Relaxed structures from a DFT study of an ordered monolayer of the sulfonic acid C10H5F17O3S (R-SO3H → RSO3* + H*, R = 1H,1H,2H,2H-perfluorodecyl, H* on a surface anion) on bare β-Ga2O3(010)

They can include metastable forms, forms that only their symmetry keeps from distorting, and reference structures, such as a clean host or a free molecule. Many lattices were held, and may come from another functional. Learned potentials proposed many of the starting structures, and made any amorphous part.

A slab (20 C, 34 F, 24 Ga, 10 H, 42 O and 2 S atoms), relaxed in rev-vdW-DF2 with the first 20 atoms held:
132
Lattice="2.8843 11.8541 0 -5.7975 0 0 0 0 42" pbc="T T F"
O -4.342 0.069 1.014
O -4.298 3.641 1.036
O -1.664 3.983 1
O -1.263 7.878 1.001
O 1.372 8.219 1.035
O 1.416 11.791 1.014
Ga -4.383 1.8 1.404
Ga -0.049 4.481 1.366
Ga -2.877 7.38 1.366
Ga 1.456 10.06 1.404
Ga -1.458 0.983 2.488
Ga -2.792 4.064 2.471
Ga -0.135 7.796 2.471
Ga -1.469 10.877 2.488
O 0.099 5.854 2.574
O -3.025 6.006 2.574
O 0.068 2.008 2.723
O -2.979 2.07 2.684
O 0.053 9.79 2.684
O -2.995 9.852 2.723
O -1.631 4.061 4.117
O -1.318 7.793 4.072
O 1.299 7.978 4.12
O -1.427 11.843 4.149
O -1.496 0.046 4.153
O -4.227 3.871 4.171
Ga 0.002 4.903 4.213
Ga -2.939 6.939 4.202
Ga -4.475 1.899 4.271
Ga 1.543 9.978 4.27
Ga -0.122 7.832 5.563
Ga -1.459 1.02 5.725
Ga -2.791 4.042 5.663
O -3.001 5.943 5.743
O 0.046 5.913 5.742
O 0.109 9.798 5.696
Ga -1.45 10.832 5.711
O 0.138 1.946 5.8
O -3.026 2.076 5.759
O -3.058 9.935 5.759
O -1.382 7.849 7.092
O 1.304 7.978 7.127
O -1.522 0.021 7.32
Ga -4.442 1.875 7.335
O -4.26 3.909 7.319
O -1.574 4.099 7.253
Ga -2.952 6.963 7.303
O -1.403 11.797 7.325
Ga 0.023 5.007 7.382
Ga 1.613 9.955 7.387
Ga -0.111 7.869 8.457
Ga -2.768 4.026 8.698
Ga -1.63 1.053 8.847
O 0.023 1.862 8.782
O -3.083 2.158 8.754
O 0.073 9.65 8.808
O -2.997 9.659 8.779
Ga -1.512 10.627 8.804
O -3.128 5.932 8.901
O 0.105 6.117 8.907
H -4.135 6.012 9.125
H 0.32 2.467 9.522
O -1.779 3.944 10.393
O -1.302 11.664 10.426
O -1.737 0.139 10.496
O 0.683 3.789 10.48
H -0.159 6.287 11.188
S -0.55 3.976 11.276
S -0.092 11.685 11.334
H -3.522 2.082 11.632
H -2.529 6.383 11.752
C -0.501 5.612 11.983
O 0.103 10.521 12.14
C -3.195 1.288 12.323
O -0.697 3.029 12.358
C -1.869 6.008 12.551
H -2.171 1.527 12.65
H 0.266 5.539 12.771
H -2.356 5.15 13.038
F -0.91 8.113 13.098
H -5.192 1.187 13.211
F -3.567 8.462 13.187
C -4.138 1.12 13.517
C -1.67 7.081 13.606
F -3.782 3.459 13.791
H -3.964 0.165 14.038
C -2.998 7.689 14.164
F -3.844 6.644 14.432
C -3.817 2.253 14.482
F -0.972 6.536 14.666
F -2.567 2.06 15.025
F -0.208 2.788 15.147
F -1.867 9.487 15.224
F 1.539 10.451 15.201
C -2.832 8.551 15.461
C -4.802 2.416 15.665
F 0.594 8.518 15.757
C 1.681 9.312 15.947
F -3.844 4.562 16.156
F -4.938 1.19 16.261
F -2.432 7.724 16.473
C -4.387 3.466 16.763
F -0.624 4.704 16.852
F -0.381 10.746 17.165
F -1.515 0.199 17.525
C 1.741 9.695 17.475
F -3.446 2.912 17.58
C 0.193 3.937 17.633
F -2.787 10.069 17.797
C 0.78 10.872 17.869
F -0.488 2.825 18.038
F 1.411 8.588 18.201
F -4.257 5.685 18.578
F -0.993 6.546 18.648
C 0.58 4.772 18.909
F -4.243 0.618 19.158
C 0.436 10.902 19.397
C -0.648 5.547 19.513
F -1.692 4.669 19.625
F -0.41 9.869 19.678
F -2.304 1.41 19.846
F -4.712 3.918 19.844
C -3.143 0.355 19.9
F 1.59 10.745 20.114
F -2.188 7.833 20.658
F 0.581 7.134 20.788
C -0.413 6.206 20.91
F -3.522 0.174 21.186
C -1.672 6.923 21.511
F -0.032 5.261 21.817
F -2.628 6.019 21.821
F -1.296 7.558 22.645

A slab (20 C, 34 F, 24 Ga, 10 H, 42 O and 2 S atoms), relaxed in rev-vdW-DF2 with the first 20 atoms held:
132
Lattice="2.8843 11.8541 0 -5.7975 0 0 0 0 42" pbc="T T F"
O -4.342 0.069 1.014
O -4.298 3.641 1.036
O -1.664 3.983 1
O -1.263 7.878 1.001
O 1.372 8.219 1.035
O 1.416 11.791 1.014
Ga -4.383 1.8 1.404
Ga -0.049 4.481 1.366
Ga -2.877 7.38 1.366
Ga 1.456 10.06 1.404
Ga -1.458 0.983 2.488
Ga -2.792 4.064 2.471
Ga -0.135 7.796 2.471
Ga -1.469 10.877 2.488
O 0.099 5.854 2.574
O -3.025 6.006 2.574
O 0.068 2.008 2.723
O -2.979 2.07 2.684
O 0.053 9.79 2.684
O -2.995 9.852 2.723
O -1.501 0.019 4.149
O -4.226 3.884 4.12
O -1.61 4.069 4.073
O -1.297 7.8 4.117
Ga 0.011 4.922 4.202
Ga -2.93 6.958 4.213
O 1.299 7.99 4.171
O -1.431 11.816 4.152
Ga -4.47 1.883 4.271
Ga 1.549 9.963 4.27
Ga -2.807 4.031 5.563
Ga -1.479 1.033 5.709
O -3.037 2.065 5.695
O 0.072 5.919 5.743
O -2.974 5.95 5.743
Ga -0.138 7.82 5.663
Ga -1.47 10.843 5.725
O 0.13 1.927 5.759
O 0.098 9.787 5.758
O -3.066 9.916 5.799
O -4.234 3.884 7.128
O -1.545 4.012 7.093
O -1.528 0.068 7.321
Ga 0.023 4.902 7.304
O -1.355 7.767 7.25
O 1.329 7.955 7.317
Ga 1.507 9.99 7.329
O -1.407 11.842 7.319
Ga -4.545 1.907 7.388
Ga -2.952 6.859 7.382
Ga -2.818 3.993 8.455
Ga -0.159 7.84 8.696
Ga -1.421 1.232 8.803
O -3.004 2.213 8.806
O 0.066 2.198 8.782
O 0.149 9.709 8.751
O -2.962 10.009 8.78
Ga -1.306 10.81 8.846
O -3.035 5.746 8.904
O 0.2 5.934 8.9
H 1.208 5.853 9.123
H -3.268 9.409 9.518
O -1.649 0.195 10.426
O -1.171 7.929 10.375
O -3.635 8.068 10.462
O -1.214 11.73 10.494
H -2.769 5.584 11.19
S -2.864 0.203 11.329
S -2.399 7.898 11.258
H -0.395 5.52 11.736
H 0.513 9.804 11.68
C -2.431 6.268 11.978
O -3.055 1.389 12.104
O -2.259 8.859 12.328
C 0.225 10.625 12.356
C -1.054 5.889 12.539
H -0.795 10.423 12.716
H -3.193 6.336 12.77
H -0.574 6.752 13.023
F -1.981 3.771 13.077
F 0.68 3.462 13.186
H 2.248 10.706 13.179
C 1.206 10.801 13.518
C -1.24 4.812 13.591
F 0.784 8.483 13.851
H 1.068 11.771 14.022
C 0.091 4.225 14.159
F 0.92 5.282 14.438
C 0.895 9.696 14.519
F -1.952 5.346 14.648
F -2.69 9.123 15.074
F -0.317 9.942 15.123
F -4.473 1.435 15.211
F -1.043 2.426 15.218
C -0.075 3.359 15.454
F -3.497 3.371 15.702
C 1.936 9.516 15.651
C -4.588 2.593 15.933
F 1.007 7.369 16.187
F 2.122 10.741 16.236
F -0.473 4.187 16.466
F -2.197 7.237 16.815
C 1.561 8.473 16.768
F -2.513 1.167 17.143
C -4.624 2.246 17.468
C -2.993 8.012 17.609
F 0.64 9.031 17.605
F -1.38 11.745 17.594
F -0.091 1.88 17.816
C -3.657 1.078 17.879
F -2.299 9.126 17.984
F -4.285 3.373 18.16
F 1.49 6.264 18.589
F -1.744 5.448 18.657
C -3.355 7.192 18.901
F 1.405 11.381 19.187
C -3.276 1.101 19.398
C -2.117 6.442 19.515
F -2.423 2.14 19.623
F -1.092 7.34 19.635
F 1.933 8.055 19.826
F -0.524 10.605 19.913
C 0.311 11.664 19.93
F -4.415 1.286 20.133
F -0.598 4.141 20.699
F -3.346 4.847 20.781
C -2.362 5.784 20.912
F -2.183 0.031 21.207
C -1.108 5.076 21.529
F -0.146 5.981 21.817
F -2.76 6.727 21.813
F -1.488 4.471 22.678

A slab (20 C, 34 F, 24 Ga, 10 H, 42 O and 2 S atoms), relaxed in rev-vdW-DF2 with the first 20 atoms held:
132
Lattice="2.8843 11.8541 0 -5.7975 0 0 0 0 42" pbc="T T F"
O -4.342 0.069 1.014
O -4.298 3.641 1.036
O -1.664 3.983 1
O -1.263 7.878 1.001
O 1.372 8.219 1.035
O 1.416 11.791 1.014
Ga -4.383 1.8 1.404
Ga -0.049 4.481 1.366
Ga -2.877 7.38 1.366
Ga 1.456 10.06 1.404
Ga -1.458 0.983 2.488
Ga -2.792 4.064 2.471
Ga -0.135 7.796 2.471
Ga -1.469 10.877 2.488
O 0.099 5.854 2.574
O -3.025 6.006 2.574
O 0.068 2.008 2.723
O -2.979 2.07 2.684
O 0.053 9.79 2.684
O -2.995 9.852 2.723
O -4.225 3.884 4.119
O -1.609 4.069 4.072
O -1.295 7.8 4.117
O -1.501 0.019 4.15
Ga 0.012 4.922 4.203
Ga -2.928 6.958 4.212
O 1.301 7.99 4.17
O -1.43 11.816 4.151
Ga -4.469 1.884 4.271
Ga 1.548 9.963 4.27
Ga -2.805 4.029 5.563
Ga -1.477 1.031 5.713
O -3.036 2.064 5.696
O -2.974 5.949 5.741
O 0.072 5.919 5.744
Ga -0.134 7.82 5.662
Ga -1.467 10.842 5.723
O 0.131 1.928 5.758
O 0.1 9.786 5.757
O -3.063 9.916 5.798
O -4.232 3.885 7.128
O -1.547 4.014 7.094
O -1.523 0.069 7.328
Ga 0.023 4.9 7.305
O -1.355 7.767 7.251
O 1.332 7.954 7.316
Ga 1.517 9.99 7.332
O -1.404 11.844 7.316
Ga -4.544 1.908 7.388
Ga -2.951 6.856 7.379
Ga -2.818 3.993 8.458
Ga -0.159 7.841 8.692
O 0.161 9.709 8.748
Ga -1.421 1.237 8.812
O -3.005 2.213 8.81
O 0.067 2.201 8.78
O -2.946 9.998 8.776
Ga -1.296 10.811 8.84
O -3.035 5.748 8.904
O 0.197 5.935 8.901
H 1.203 5.852 9.128
H -3.235 9.391 9.517
O -1.632 0.211 10.439
O -1.117 7.952 10.402
O -3.577 8.089 10.495
O -1.195 11.711 10.496
H -2.55 5.577 11.088
S -2.843 0.144 11.345
S -2.345 7.893 11.287
H 0.613 9.744 11.565
C -2.383 6.241 11.945
H -0.228 5.921 12.012
O -3.053 1.274 12.194
C 0.277 10.51 12.281
F -1.435 3.602 12.397
O -2.196 8.813 12.392
H -3.256 6.224 12.617
H -0.74 10.249 12.607
C -1.09 5.933 12.699
H 2.272 10.693 13.161
F -4.806 3.684 13.33
C -1.215 4.571 13.353
H -0.907 6.687 13.479
C 1.22 10.653 13.474
F 1.186 8.264 13.656
H 0.981 11.552 14.066
C 0.035 4.148 14.191
F -2.307 4.569 14.198
C 1.007 9.44 14.368
F -0.982 2.059 14.721
F 0.521 5.268 14.817
F -0.295 9.404 14.809
F -4.216 1.532 15.091
C -0.249 3.067 15.287
F -2.649 9.909 15.34
F -3.049 7.208 15.447
C 1.909 9.428 15.648
C -4.76 2.45 15.946
F -3.863 3.45 16.156
F -0.985 3.653 16.277
C -3.725 8.024 16.313
F 0.818 7.522 16.519
F 1.333 10.292 16.537
F -0.311 0.904 17.143
F -0.914 11.588 17.178
C -5.05 1.746 17.318
F -1.609 8.052 17.398
F -3.424 5.634 17.646
F -2.705 1.601 17.684
C -2.943 7.987 17.677
C -3.86 0.905 17.877
F 0.435 2.698 18.246
C -3.245 6.681 18.502
F -3.278 9.055 18.452
F -1.113 5.673 18.805
F 1.397 6.886 19.202
C -3.976 0.578 19.409
F -0.792 10.045 19.401
F 1.011 11.3 19.406
C -2.113 6.282 19.508
F -5.278 0.334 19.733
C -0.255 11.194 19.86
F -3.539 1.653 20.122
F -3.482 4.406 20.1
F -1.617 7.406 20.102
F -0.958 3.563 20.512
C -2.608 5.31 20.633
F -0.234 11.147 21.211
C -1.467 4.504 21.335
F -3.251 6.037 21.59
F -0.473 5.337 21.722
F -1.972 3.889 22.428

A slab (10 C, 17 F, 24 Ga, 5 H, 39 O and 1 S atoms), relaxed in rev-vdW-DF2 with the first 20 atoms held:
96
Lattice="2.8843 11.8541 0 -5.7975 0 0 0 0 42" pbc="T T F"
O -4.342 0.069 1.014
O -4.298 3.641 1.036
O -1.664 3.983 1
O -1.263 7.878 1
O 1.372 8.219 1.035
O 1.416 11.791 1.014
Ga -4.383 1.8 1.404
Ga -0.049 4.481 1.366
Ga -2.877 7.38 1.366
Ga 1.456 10.06 1.404
Ga -1.458 0.983 2.488
Ga -2.792 4.064 2.471
Ga -0.135 7.796 2.471
Ga -1.469 10.877 2.488
O 0.099 5.854 2.574
O -3.025 6.006 2.574
O 0.068 2.008 2.723
O -2.979 2.07 2.684
O 0.053 9.79 2.684
O -2.995 9.852 2.723
O -1.503 0.029 4.15
O -4.237 3.868 4.15
O -1.616 4.051 4.078
O -1.325 7.822 4.076
O 1.296 7.998 4.148
O -1.429 11.824 4.149
Ga 0.002 4.918 4.219
Ga -2.942 6.945 4.211
Ga -4.484 1.886 4.288
Ga 1.556 9.977 4.261
Ga -2.798 4.013 5.592
Ga -0.152 7.838 5.587
Ga -1.488 1.006 5.729
O -3.051 2.038 5.735
O -2.971 5.937 5.733
O 0.037 5.937 5.743
O 0.111 9.822 5.74
Ga -1.459 10.869 5.73
O 0.14 1.86 5.812
O -3.066 9.969 5.798
O -1.543 3.959 7.106
O -1.388 7.943 7.134
O -4.283 3.895 7.163
O 1.363 7.983 7.178
Ga 1.502 9.96 7.308
O -1.555 0.035 7.367
Ga -4.533 1.917 7.438
Ga -0.014 4.966 7.371
Ga -2.905 6.887 7.355
O -1.399 11.789 7.382
Ga -2.857 4.151 8.461
Ga -0.063 7.707 8.472
Ga -1.471 1.283 8.782
O -2.997 2.322 8.823
Ga -1.337 10.655 8.83
O 0.131 2.025 8.916
O -2.914 5.896 8.888
O 0.002 5.972 8.902
O 0.131 9.546 8.86
O -3.008 9.819 8.862
H 2.272 9.946 9.687
O -1.841 0.258 10.433
O -1.324 11.415 10.564
H -4.186 2.106 10.742
S -3.049 0.165 11.335
H -1.893 2.999 11.4
F -4.147 4.495 11.422
C -3.695 1.788 11.676
F -1.544 5.423 11.898
F -3.549 7.151 11.93
C -2.654 2.79 12.169
H -4.458 1.59 12.443
C -3.394 4.078 12.504
O 0.132 11.315 12.544
F -2.668 9.669 12.62
C -2.46 5.26 12.901
H -2.141 2.441 13.08
C -3.19 6.631 13.143
F -1.088 7.752 13.328
F -4.274 3.833 13.54
F -0.056 0.193 13.59
C -2.958 9.144 13.848
F 1.48 6.402 13.877
C -2.326 7.699 13.901
F -1.791 4.897 14.043
F 1.486 9.056 13.984
F -1.074 10.147 14.915
C 2.803 11.582 14.879
C -2.436 10.115 14.965
F -3.888 1.041 15.188
F -2.191 7.304 15.199
F 1.514 11.577 15.31
C -5.093 0.775 15.738
F -0.012 1.924 15.768
F -2.822 9.631 16.183
F -4.916 0.337 17.001

A slab (10 C, 17 F, 24 Ga, 5 H, 39 O and 1 S atoms), relaxed in rev-vdW-DF2 with the first 20 atoms held:
96
Lattice="2.8843 11.8541 0 -5.7975 0 0 0 0 42" pbc="T T F"
O -4.342 0.069 1.014
O -4.298 3.641 1.036
O -1.664 3.983 1
O -1.263 7.878 1
O 1.372 8.219 1.035
O 1.416 11.791 1.014
Ga -4.383 1.8 1.404
Ga -0.049 4.481 1.366
Ga -2.877 7.38 1.366
Ga 1.456 10.06 1.404
Ga -1.458 0.983 2.488
Ga -2.792 4.064 2.471
Ga -0.135 7.796 2.471
Ga -1.469 10.877 2.488
O 0.099 5.854 2.574
O -3.025 6.006 2.574
O 0.068 2.008 2.723
O -2.979 2.07 2.684
O 0.053 9.79 2.684
O -2.995 9.852 2.723
O -1.502 0.026 4.145
O -1.617 4.053 4.083
O -1.324 7.818 4.078
O -1.427 11.828 4.145
O -4.234 3.871 4.151
Ga 0.002 4.918 4.222
Ga -2.941 6.943 4.214
O 1.295 7.995 4.151
Ga -4.482 1.891 4.282
Ga 1.555 9.972 4.26
Ga -2.795 4.019 5.603
Ga -0.154 7.832 5.592
Ga -1.483 1.012 5.716
O -3.049 2.04 5.741
O -2.969 5.94 5.74
O 0.112 9.816 5.74
Ga -1.457 10.866 5.72
O 0.139 1.876 5.798
O 0.04 5.931 5.752
O -3.063 9.964 5.794
O -1.543 3.956 7.12
O -1.392 7.94 7.141
O -4.262 3.896 7.174
O 1.368 7.987 7.192
O -1.554 0.036 7.345
Ga 1.508 9.96 7.303
Ga -4.521 1.923 7.42
Ga -0.006 4.954 7.382
Ga -2.905 6.878 7.37
O -1.402 11.8 7.36
Ga -2.843 4.137 8.494
Ga -0.066 7.711 8.479
Ga -1.465 1.288 8.751
Ga -1.342 10.671 8.81
O 0.115 2.075 8.864
O -2.997 2.31 8.883
O -2.912 5.888 8.904
O 0.007 5.975 8.903
O 0.114 9.554 8.86
O -3.014 9.846 8.881
H 2.25 10.066 9.677
O -1.68 0.105 10.333
O -1.245 11.645 10.448
H -4.793 2.274 10.783
S -2.869 0.006 11.265
F -0.672 4.266 11.354
H -2.344 2.276 11.521
F -3.61 4.407 11.688
C -4.494 2.214 11.846
C -3.089 1.628 12.003
F 0.677 6.521 12.059
F -1.933 6.872 12.195
O 0.228 10.872 12.278
H -5.238 1.614 12.389
C -4.449 3.605 12.444
C -0.037 4.315 12.565
C 0.044 5.81 13.036
H -2.81 1.482 13.056
F -2.461 9.444 13.091
C -1.308 6.544 13.365
F -0.773 3.579 13.462
F -0.027 8.53 13.649
F -3.912 3.545 13.719
F -5.202 0.084 14.142
F -2.117 5.72 14.087
F 0.801 5.837 14.176
C -1.065 7.852 14.205
C -2.283 8.824 14.296
F -3.399 8.103 14.586
F 1.63 11.003 14.878
C -2.876 11.244 15.169
C -2.103 9.915 15.423
F -0.749 7.492 15.489
F -0.788 10.247 15.559
F -5.695 0.16 16.277
F -2.547 9.398 16.603

A slab (10 C, 17 F, 24 Ga, 5 H, 39 O and 1 S atoms), relaxed in rev-vdW-DF2 with the first 20 atoms held:
96
Lattice="2.8843 11.8541 0 -5.7975 0 0 0 0 42" pbc="T T F"
O -4.342 0.069 1.014
O -4.298 3.641 1.036
O -1.664 3.983 1
O -1.263 7.878 1
O 1.372 8.219 1.035
O 1.416 11.791 1.014
Ga -4.383 1.8 1.404
Ga -0.049 4.481 1.366
Ga -2.877 7.38 1.366
Ga 1.456 10.06 1.404
Ga -1.458 0.983 2.488
Ga -2.792 4.064 2.471
Ga -0.135 7.796 2.471
Ga -1.469 10.877 2.488
O 0.099 5.854 2.574
O -3.025 6.006 2.574
O 0.068 2.008 2.723
O -2.979 2.07 2.684
O 0.053 9.79 2.684
O -2.995 9.852 2.723
O -4.229 3.87 4.145
O -1.618 4.061 4.088
O -1.308 7.796 4.086
O 1.304 7.989 4.135
O -1.503 0.036 4.154
Ga 0.007 4.911 4.208
Ga -2.934 6.95 4.201
O -1.428 11.831 4.155
Ga -4.484 1.883 4.289
Ga 1.552 9.98 4.285
Ga -2.805 4.025 5.586
Ga -0.113 7.837 5.584
Ga -1.486 1.011 5.731
O -2.987 5.94 5.734
O 0.065 5.919 5.734
O 0.107 9.797 5.734
Ga -1.451 10.849 5.732
O 0.119 1.926 5.794
O -3.039 2.072 5.755
O -3.056 9.937 5.786
O -4.267 3.901 7.205
O -1.566 4.098 7.164
O -1.336 7.786 7.15
O 1.329 7.957 7.163
O -1.537 0.041 7.349
Ga -2.931 6.948 7.303
Ga -4.575 1.879 7.431
Ga 0.019 4.995 7.362
Ga 1.616 9.971 7.428
O -1.402 11.815 7.354
Ga -2.846 4.018 8.486
Ga -0.059 7.806 8.513
Ga -1.474 1.199 8.818
O 0.033 2.151 8.833
O -2.963 9.643 8.784
O 0.099 9.601 8.844
Ga -1.47 10.601 8.8
O -3.021 2.25 8.901
O -3.074 5.85 8.919
O 0.184 6.031 8.928
H -4.093 5.942 9.157
O -1.686 0.15 10.422
O -1.26 11.7 10.37
H -4.855 2.25 10.788
S -0.054 11.851 11.259
F -0.764 4.264 11.36
H -2.419 2.253 11.638
F -3.711 4.392 11.647
C -4.583 2.196 11.858
F 0.563 6.517 12.03
C -3.19 1.592 12.056
F -2.042 6.839 12.239
O 0.103 10.829 12.246
H -5.35 1.609 12.383
C -4.536 3.593 12.437
C -0.119 4.31 12.572
C -0.034 5.808 13.035
H -2.963 1.406 13.115
F -2.516 9.442 13.102
C -1.383 6.533 13.398
F -0.851 3.578 13.471
F -3.975 3.563 13.698
F -0.089 8.516 13.656
F -2.164 5.708 14.146
F 0.758 5.852 14.147
F -5.205 0.096 14.16
C -1.128 7.851 14.22
C -2.343 8.827 14.306
F -3.46 8.103 14.595
F 1.591 11.03 14.824
C -2.922 11.256 15.161
C -2.168 9.918 15.433
F -0.807 7.493 15.504
F -0.85 10.235 15.588
F 0.026 0.165 16.275
F -2.636 9.412 16.608
